Calculated properties

Q: What does DD-PBE0 on HSE06 geometries give for a Ga substitutional neighboring a S substitutional in Si (charge 0, spin 1/2, about C3v symmetry, nucleus: Si with 4 Si at 2.35 to 2.37 Å, 3.78 Å from the atom with the most spin, mean of 6 alike) (remark: probably depends on the cell's size; the isotropic part lacks core polarization)?
A: The isotropic hyperfine constant a(²⁹Si) is -16.5 MHz and the ²⁹Si anisotropic HFCC A_aniso (A∥ = A_iso + 2A_aniso) is -0.83 MHz.

Task: estimate the DD-PBE0 on HSE06 geometries result for O incorporated on the C sublattice neighboring S incorporated on the C sublattice in 4H-SiC (No. 186) (4H polytype, charge +1, spin 1/2, on the hexagonal site of C and the hexagonal site of C, about C1 symmetry, nucleus: Si with 3 C at 1.83 to 1.85 Å and 1 S at 2.17 Å, 4.55 Å from the atom with the most spin) (remark: probably depends on the cell's size; sensitive to the k-mesh; rough, as it's sensitive to the k-mesh; the isotropic part lacks core polarization).
Answer: isotropic hyperfine constant a(²⁹Si) -48.5 MHz and ²⁹Si anisotropic HFCC A_aniso (A∥ = A_iso + 2A_aniso) -1.02 MHz

Task: estimate the r2SCAN on HSE06 geometries result for Hf incorporated on the Si sublattice neighboring P incorporated on the Si sublattice in beta-Si₃N₄ (charge 0, spin 1/2, about C1 symmetry, nucleus: Si with 4 N at 1.73 to 1.74 Å, 4.61 Å from the atom with the most spin) (remark: this charge is never the stable one; the isotropic part lacks core polarization).
Answer: isotropic hyperfine constant a(²⁹Si) -68.6 MHz and ²⁹Si anisotropic HFCC A_aniso (A∥ = A_iso + 2A_aniso) -4.14 MHz

Q: What does DD-PBE0 on HSE06 geometries give for Ti on Hf's site in HfSiO4 (I41/amd) (charge -1, spin 1/2, about D2d symmetry, nucleus: Si with 4 O at 1.61 to 1.63 Å, 3.6 Å from the atom with the most spin, mean of 4 alike) (remark: the isotropic part lacks core polarization)?
A: The isotropic hyperfine constant a(²⁹Si) is 0.88 MHz and the ²⁹Si anisotropic HFCC A_aniso (A∥ = A_iso + 2A_aniso) is 0.26 MHz.